Calculations on C1 N1 V1 W1 [P3m1, no. 156] with HSE06 hybrid DFT (remark: doubtful: it includes the strain energy of another functional's geometry) yield a formation energy from the elements of -0.6 eV per atom.
With MACE-MPA-0+D3(BJ) (machine-learned potential), we obtain for Cs1 Na1 O6 Ta2 [Fm-3m, no. 225] (remark: without LO-TO splitting) a top zone-centre optical mode of 852 cm⁻¹.
With SevenNet-l3i5 (machine-learned potential), we obtain for Ni4Ga3Ge [P4/mmm] (remark: doubtful: it relaxed to a cell whose proportions differ from the given one's by over 8%; without LO-TO splitting) a top zone-centre optical mode of 216 cm⁻¹.
With OFR2, we obtain for Al1 O6 Sc2 Y1 [R-3, no. 148] a V/N of 12 Å³/atom.
With TM, we obtain for CsCdP [P4/nmm] a m<sub>e</sub>* of 0.30 m_e.
With PET-OMAD-S+D3(BJ) (machine-learned potential), we obtain for Cs2 H9 Mg3 Rb1 [R-3m, no. 166] a bulk modulus B of 28 GPa.
Calculations on C2 N1 Nb1 Ti2 [Amm2, no. 38] with DFT (PBEsol) yield a near-Fermi-level density of states (DOS, window half-width ≈ 0.2 eV) of 0.891 states/eV per atom, an isotropic shear modulus μ (Hill approximation) of 88.70 GPa, a polycrystalline Young's modulus (Hill) of 238.6 GPa, a VRH Poisson's ratio of 0.345, a polycrystalline longitudinal sound velocity of 7.929 km/s and an isotropic aggregate V<sub>S</sub> of 3.857 km/s.
Calculations on B1 Co2 Sc1 Si1 [I4mm, no. 107] with SevenNet-l3i5 (machine-learned potential) yield a bulk modulus B of 202 GPa.